- Ge at the Rh(111)/TiN(111) coincidence interface with Ti-terminated TiN, energetically preferred site, 1.00 nm² of interface per solute atom, 16:13 surface cells matched at 13.9°, mismatch strain of -0.4% and -0.4% taken up by TiN: r²SCAN (remark: an idealized interface, with no sites tried inside the TiN) d_min(Ge-Rh) at the Ge solute 2.65 Å, Q_Bader(Ge solute) 0.40 e, local magnetic moment of the Ge solute from Hirshfeld analysis 0.00 μ_B, Ge solute Voronoi volume 14.0 Å3